At the DFT (r2SCAN) level, As1 Cu1 Ge1 Se1 [R3m] shows a magnetic moment per atom of 0.00 μB/atom.
According to DFT (r2SCAN), B2 C2 Y1 [P4/mbm] has a mass per unit volume of 4.38 g cm⁻³, a formation energy with respect to competing phases of -43 meV per atom, a cohesion energy of 6.87 eV atom⁻¹ and a DOS at the Fermi level of 0.18 per eV per atom.
At the r²SCAN's bands fitted to HSE06's (with spin-orbit coupling) level, Cd1 Cs4 Ga12 P4 Sb6 [I-43m] (temperature: 300, bands: hse06, doping: 19) shows a HSE06+SOC band gap of the bands used (negative for band overlap) of 1.36 eV.
At the hybrid DFT (HSE06) level, MgAlSbTe [Pna21] shows a calculated electronic band gap of 2.40 eV.
According to DFT (r2SCAN), Zn2GaAl3 [P-3m1] has an E_form of 0.05 eV atom⁻¹.
According to DFT (r2SCAN), Al2 Be1 N4 Si1(110) [I-42m] has a γ_surf of 2.55 J m-2.
At the DFT (r2SCAN) level, Fe2 H6 Ir1 [R-3m] (remark: the magnetic order is undecided) shows a highest magnetic moment on any atom of 2.92 Bohr magnetons, a μ_0M of 1.01 T, a spin polarization ratio at the Fermi energy (absolute value) of 100 % and a FM stabilisation energy against the most favourable competing order of 1.8 meV per magnetic atom.
According to DFT (r2SCAN), In3 O2 [R-3m] has a mean atomic volume of 18.0 Å³ per atom.
At the DFT (r2SCAN) level, B1 Be1 Ta1 [I4_1md] shows a mean atomic volume of 9.9 Å³ per atom.
According to vdW-DF-cx, Bi1 Sb2 Te4 [R-3m] has a mean atomic volume of 31.5 Å³ per atom.
At the DFT (r2SCAN) level, the (013) surface of WCoB [Pnma] (no spin) shows a work function Φ of 4.75 eV.
According to hybrid DFT (HSE06), Ba5 Cu7 K7 O12 [Amm2] has a HSE06 lattice thermal conductivity in the a direction at 300 K from the phonon BTE of 1.25 W/m·K, a lattice thermal conductivity κ_b at 300 K from HSE06 BTE calculations of 1.01 W/m·K, a c-axis κ_l at T = 300 K obtained by solving the BTE at the HSE06 level of 1.05 W/m·K, a mean free path above which phonons carry half of the heat at 300 K (Boltzmann transport, HSE06) of 44.3 nm, a HSE06-BTE average κ_lat at 300 K with no isotope scattering of 1.10 W/m·K and a four-phonon scattering fraction for heat-carrying phonons at 300 K (BTE, HSE06) of 13.1 %.